formula; space group; case; functional; result
SnPtS2Se2; -; two-dimensional (2D) nanosheet, uniaxial strain of +1% in the sheet plane, transverse to the shortest primitive vector; r2SCAN; "unit-cell parameter a 3.682 Å; unit-cell edge length b 6.432 Å; average nearest-neighbor distance 2.479 Å; thickness d from the bottommost to the topmost atom 2.884 Å; shortest Se–neighbor distance in the first coordination shell 2.502 Å; maximum first-shell Se–neighbour separation r_max 2.694 Å"
ordered Cd0.5Zn0.5O; P3m1, trigonal; -; PBEsol; "unit-cell parameter a 3.379 Å; cell parameter along the c axis 5.637 Å; density ρ 6.249 g/cm³; average nearest-neighbor distance 2.018 Å; shortest O–neighbor distance in the first coordination shell 1.939 Å; maximum first-shell O–neighbour separation r_max 2.197 Å"
Cd2AsI; R-3m; +2% biaxial strain in the (10-10) plane; PBEsol; "unit-cell parameter a 4.107 Å; cell parameter along the c axis 21.43 Å; density ρ 6.666 g/cm³; average nearest-neighbor distance 2.850 Å; shortest I–neighbor distance in the first coordination shell 3.161 Å; maximum first-shell I–neighbour separation r_max 3.296 Å"
V2InC; P63/mmc; +1.5% uniaxial strain along [1-100]; PBEsol; "unit-cell parameter a 3.018 Å; cell parameter along the c axis 13.39 Å; density ρ 7.257 g/cm³; average nearest-neighbor distance 2.235 Å; shortest V–neighbor distance in the first coordination shell 2.018 Å; maximum first-shell V–neighbour separation r_max 2.034 Å"